Formula & Symmetry & System & Method & Remark & Result \\
\hline
clean Si(001)-2×1 & - & reaction Ge2H6(g) → GeH3* + GeH3* (dissociative adsorption; the two halves go to facing atoms of two dimer rows) at whichever two nearby dimer atoms give the lowest path (bare Si and bare Si), 2.36 nm² cell & RPBE//r2SCAN+rVV10 & not checked against measurements & adsorption energy before reaction, E(adsorbed) − E(separated) 0.06 eV; reaction energy ΔE, separated reactants → product, at the most favorable site found -1.74 eV \\
a-InGaZnO$_{4}$ & - & Zn atom (with a share of the trapped electrons; neighbours O at 1.91, 2.04 and 2.12 Å; nearest metal In at 2.48 Å; 2.24 Å from the defect) at interstitial H (charge -1; as a hydroxyl; nearest metals Zn at 2.2 Å, Zn at 2.4 Å, In at 2.8 Å, Ga at 2.9 Å and Zn at 3.1 Å) & r2SCAN ΔSCF & not checked against measurements; a learned potential made the glass; metals trap two of the electrons, and in HSE06 such forms are almost never as stable as charge +1; includes a lasting rearrangement of the glass; without the cell's charged background, about 0.2 eV higher per unit of positive charge & Zn 2p chemical shift in binding energy, referenced to the average of all Zn sites in the defect-free film 0.00 eV \\
fifth transition state in the aqueous cleavage of the Si-N bond of Si(NH2)2-NH in the ring Si(NH2)2NH(SiH2NH)2 (a cluster model of silicon nitride) by acid hydrolysis with H3O⁺ & - & 3 further explicit waters, etchant at 1 mol/L, associative path; at this point: H transfer & ωB97M-V/SMD//B3LYP-D4 & - & Si(central)–N(leaving) Wiberg index 0.45; IAO net charge q(Si) of the central atom 1.75 e; IAO charge on the leaving N -0.96 e \\
Ru$_{2}$Al$_{3}$ & I4/mmm & 0.2 at.% excess Al & PBEsol + transition-state theory with r2SCAN vibrations & the same calculation in r2SCAN missed its lab check on diffusion in compounds; uses lower magnetic states in which it wasn't relaxed; a lower path may exist & activation energy for net-transport (non-tracer) diffusion of Al along the c axis at 300 °C 3.66 eV; log10 D_Al (cm²/s) at 100 °C, ∥ c, net transport, not tracer -53.3; log10 D_Al (cm²/s) at 300 °C, ∥ c, net transport, not tracer -36.1; log10 D_Al (cm²/s) at 400 °C, ∥ c, net transport, not tracer -31.3 \\
decomposition of SiCl$_{4}$* to SiCl$_{3}$* + Cl* over silicon-terminated tetragonal MoSi$_{2}$(112) with preadsorbed nitrogen (7.3 atoms/nm²) & - & 1.24 nm² cell & optB88-vdW//rev-vdW-DF2 & not checked against measurements; the surface itself rearranges; the layer rearranges into a lower form than its reference; the layer has a lower arrangement that the search missed; may include a further rebuilding of the surface & reaction energy E$_{rxn}$, non-interacting separate adsorbates -0.96 eV \\
adsorption structure of SiH$_{4}$ on bare, non-hydroxylated β-Si$_{3}$N$_{4}$(0001) & - & coverage 0.67 per nm², intact & rev-vdW-DF2//r2SCAN+rVV10 & not checked against measurements; the surface is metastable, as it has a lower form; at best metastable, as a reacted form is lower in r2SCAN+rVV10 & binding energy to the surface (negative if bound) -0.90 eV \\
reaction 2 Ni(CH2CHCH2)Cp(g) + 1/2 Si2Cl6(g) + 7/2 H2(g) → Ni2Si(s) + 2 CpH(g) + 2 CH3CHCH2(g) + 3 HCl(g) & - & - & ωB97M-V with measured sublimation enthalpies and rev-vdW-DF2's formation energy of the solid & this method missed its lab check & reaction enthalpy at 298 K -2.60 eV \\
gaseous [(MgBr2)2]⁻ & - & doublet, rearranged, anion of: magnesium dibromide dimer & ωB97X-D3(BJ) & - & lowest net atomic charge on Mg from Hirshfeld population analysis 0.04 e; most positive stockholder (Hirshfeld) charge of any Mg atom 0.33 e; lowest net atomic charge on Br from Hirshfeld population analysis -0.45 e; most positive stockholder (Hirshfeld) charge of any Br atom -0.31 e; minimum stockholder (Hirshfeld) spin population at an individual Mg atom 0.01; maximum Hirshfeld spin population ρ$_{s}$(Mg) 0.86 \\
2H-MoSe2 (P63/mmc) with Ta on 3.12% of the Mo sites (5.0×10²⁰ cm⁻³) & - & bulk layered crystal, periodic array of neutral dopants, at the undoped r2SCAN+rVV10 lattice, no spin-orbit coupling & TASK on r2SCAN+rVV10 geometries & not checked against measurements; the sampled k-points may miss some valleys & E$_{VBM}$ − E$_{F}$ 0.217 eV; CBM position above E$_{F}$ 1.403 eV \\
In-Ga-Zn oxide (amorphous, 5:1:6 metal atomic ratio) & - & In atom (bonded to 5 O; 2.60 Å from the defect) at interstitial H (charge -1; as a hydroxyl; nearest metals In at 2.6 Å, Zn at 2.6 Å, In at 2.7 Å, Zn at 2.7 Å and In at 2.8 Å) & r2SCAN & not checked against measurements; a learned potential made the glass; the structure isn't a minimum in HSE06; it may ionize in a larger cell; metals trap two of the electrons, and in HSE06 such forms are almost never as stable as charge +1; without the cell's charged background, about 0.2 eV higher per unit of positive charge; with the core hole its sign may differ & In 1s BE shift (initial state only) vs. mean In BE of the defect-free film -0.01 eV; initial-state In 1s core-level shift (CLS) from the same atom's binding energy in the pristine structure 0.25 eV \\
post-reaction complex of the ligand exchange Al(C$_{2}$H$_{5}$)$_{3}$ + Al(CH$_{3}$)$_{3}$ → Al(C$_{2}$H$_{5}$)$_{2}$(CH$_{3}$) + Al(C$_{2}$H$_{5}$)(CH$_{3}$)$_{2}$ in the gas phase & - & singlet & ωB97X-D3(BJ) & - & aluminum–carbon distance of the longer bond formed during the reaction 2.12 Å; MBO of the longer Al–C bond formed by the reaction 0.60 \\
gas-phase dissociative ionization e⁻ + AlH2(nPr) → AlH(nPr)⁺ + H + 2 e⁻ & - & - & ωB97M-V//ωB97X-D3(BJ) & not checked against measurements & thermochemical threshold at 0 K 9.73 eV \\
gaseous ReF6 & - & - & ωB97M-V//PBE0-D3(BJ) & spin-orbit coupling is treated only roughly & ground-state spin multiplicity 2 \\
gaseous CHCl=CHCl & - & name: (Z)-1,2-dichloroethylene & binary-encounter-Bethe (BEB) theory on Hartree-Fock orbitals with an ωB97M-V threshold & not checked against measurements & total electron ionization cross section at 70 eV 10.3 Å²; total electron ionization cross section at 100 eV 10.0 Å²; total electron ionization cross section at 200 eV 7.85 Å²; total electron ionization cross section at 500 eV 4.55 Å²; total electron ionization cross section at 1000 eV 2.74 Å² \\
Au_6 on TiN(111) whose next N layer is fully replaced by NH & - & unreacted with the surface & PBEsol & the same calculation in r2SCAN+rVV10 missed its lab check; a larger cell may hold a lower, longer shape; an idealized termination & energy of the heaped or upright form less the flat-lying form -0.07 eV \\
gas-phase ion-pair process e⁻ + La(NH$_{2}$)$_{3}$ → La(NH$_{2}$)$_{2}$⁺ + NH$_{2}$⁻ + e⁻ & - & - & ωB97M-V//ωB97X-D3(BJ) & not checked against measurements & thermochemical threshold at 0 K 8.21 eV \\